Simulation summary

optB88-vdW run on MoTe6V2 (#12), nanosheet, 1-layer-thick film finished: average DOS within approximately ±0.2 eV of the Fermi level = 0.390 states/eV per atom
optPBE-vdW run on Sc5Bi4Se (I4/mmm), (100) surface, 8.3 Å film finished: average DOS within approximately ±0.2 eV of the Fermi level = 0.549 states/eV per atom
PBEsol run on CrMn2Si (#123), (110) surface, film thickness 3.9 Å (remark: doubtful: the average over energy may be far from the value at the Fermi level itself, and can even change the other way) finished: average DOS within approximately ±0.2 eV of the Fermi level = 0.736 states/eV per atom
PBEsol run on C2NNbTi2 (#107), (100) surface, film thickness 9.2 Å finished: average DOS within approximately ±0.2 eV of the Fermi level = 0.399 states/eV per atom
HSE03 run on ZrS (P4/nmm), (100) surface, 12.5 Å film finished: average DOS within approximately ±0.2 eV of the Fermi level = 0.421 states/eV per atom
LDA (VWN) run on CuPd3 (#194), (10-10) surface, film thickness 9.3 Å (remark: doubtful) finished: average DOS within approximately ±0.2 eV of the Fermi level = 1.269 states/eV per atom
HSE06 run on Sc6Se5Zn (#12), (010) surface, film thickness 5.7 Å finished: average DOS within approximately ±0.2 eV of the Fermi level = 0.454 states/eV per atom
r2SCAN+D3(BJ) run on Hf5Zn (#123) finished: average DOS within approximately ±0.2 eV of the Fermi level = 1.065 states/eV per atom
BEEF-vdW run on AuPt2Sn4 (#166), (0001) surface, film thickness 9.2 Å finished: average DOS within approximately ±0.2 eV of the Fermi level = 0.649 states/eV per atom
HSE06 run on AgMgSr6 (#139), (100) surface, film thickness 5.7 Å (remark: doubtful) finished: average DOS within approximately ±0.2 eV of the Fermi level = 0.999 states/eV per atom
HISS run on AlAs3Ga4N2 (#160) finished: average DOS within approximately ±0.2 eV of the Fermi level = 0.047 states/eV per atom
r2SCAN+rVV10 run on Hf4IrAs (P4/mcc), (101) surface, 4.2 Å film finished: average DOS within approximately ±0.2 eV of the Fermi level = 0.867 states/eV per atom
SOGGA run on RhAs, (100) film, about 11 Å thick, with Sb for the outermost As finished: average DOS within approximately ±0.2 eV of the Fermi level = 0.599 states/eV per atom
HSE06 run on Ag3Al2Cu (#99), (110) surface, film thickness 10.7 Å finished: average DOS within approximately ±0.2 eV of the Fermi level = 0.258 states/eV per atom
r²SCAN run on Al6FeGa2, (10-10)-oriented slab, slab thickness of about 12 Å, indexed in the ordered cell, Al atoms nearest the surface replaced with Zr finished: average DOS within approximately ±0.2 eV of the Fermi level = 0.425 states/eV per atom, degree of spin polarisation around E_F = -15.33 %, maximum local spin moment = 1.428 μB
HSE06 run on In3Pd2, (100)-oriented slab, thickness t ≈ 11 Å (remark: doubtful) finished: average DOS within approximately ±0.2 eV of the Fermi level = 0.352 states/eV per atom
LDA run on La4SbSe2S (Imma), (110) surface, 6.1 Å film finished: average DOS within approximately ±0.2 eV of the Fermi level = 0.441 states/eV per atom
HSE06 run on In2La3Mg3Pd (#189), (10-10) surface, film thickness 13.2 Å finished: average DOS within approximately ±0.2 eV of the Fermi level = 0.891 states/eV per atom
HSE06 run on Au2Ga2SnSr (#164), (11-20) surface, film thickness 6.8 Å finished: average DOS within approximately ±0.2 eV of the Fermi level = 0.300 states/eV per atom
MVS run on AuPdV (#107), (110) surface, film thickness 7.8 Å (remark: doubtful) finished: average DOS within approximately ±0.2 eV of the Fermi level = 0.827 states/eV per atom, degree of spin polarisation around E_F = 19.84 %, maximum local spin moment = 2.205 μB
HSE06 run on In2Ga2STe3 (R3m) finished: average DOS within approximately ±0.2 eV of the Fermi level = 0.309 states/eV per atom
AM05 run on NbO4V (#12), (001) surface, film thickness 18.7 Å finished: average DOS within approximately ±0.2 eV of the Fermi level = 0.585 states/eV per atom, degree of spin polarisation around E_F = 99.71 %, maximum local spin moment = 1.774 μB
BLYP run on N4Nb2VZr (#44) finished: average DOS within approximately ±0.2 eV of the Fermi level = 0.433 states/eV per atom
optB88-vdW run on HfInNiPt, (110)-oriented slab, thickness t ≈ 9 Å finished: average DOS within approximately ±0.2 eV of the Fermi level = 0.661 states/eV per atom
PBEsol run on Ag2Au5 (#15), (001) surface, film thickness 14.9 Å finished: average DOS within approximately ±0.2 eV of the Fermi level = 0.270 states/eV per atom
r²SCAN run on GaNiTa (#187), (11-20) surface, film thickness 8.2 Å finished: average DOS within approximately ±0.2 eV of the Fermi level = 0.857 states/eV per atom
LDA run on RhCo (P2/m) finished: average DOS within approximately ±0.2 eV of the Fermi level = 1.625 states/eV per atom, degree of spin polarisation around E_F = -1.79 %, maximum local spin moment = 1.456 μB
r2SCAN+rVV10 run on B4Nb3 (#71), (010) surface, film thickness 6.6 Å finished: average DOS within approximately ±0.2 eV of the Fermi level = 0.575 states/eV per atom
rev-vdW-DF2 run on L12 AgCu3 (Pm-3m) finished: average DOS within approximately ±0.2 eV of the Fermi level = 0.306 states/eV per atom
rev-vdW-DF2 run on AlCaSiZn2 (#119), (100) surface, film thickness 6.0 Å finished: average DOS within approximately ±0.2 eV of the Fermi level = 0.457 states/eV per atom
mBEEF run on Al3RuSc2 (#194), (10-10) surface, film thickness 13.7 Å finished: average DOS within approximately ±0.2 eV of the Fermi level = 0.682 states/eV per atom
r²SCAN run on ZrPd5In4 (P4/mmm), (110) surface, 9.4 Å film (remark: doubtful) finished: average DOS within approximately ±0.2 eV of the Fermi level = 0.417 states/eV per atom